DFT results

[DFT-r2SCAN] a-InGaZnO4 (low density, 5.53 g/cc), O atom (bonded to 3 In and 1 Zn; 3.52 Å from the defect) at an O vacancy (charge +2; the missing O was bonded to 1 Ga and 2 Zn; nearest metals Zn at 2.3 Å, Ga at 2.3 Å, Ga at 3.0 Å, Zn at 3.2 Å and Ga at 3.8 Å) (remark: not checked against measurements; a learned potential made the glass; includes a lasting rearrangement of the glass; without the cell's charged background, about 0.2 eV higher per unit of positive charge; with the core hole its sign may differ): initial-state oxygen 1s core-electron binding energy minus its mean value in the film without defects = 0.20 eV, O 1s binding energy shift in the initial-state approximation, relative to the same atom without the defect = 0.29 eV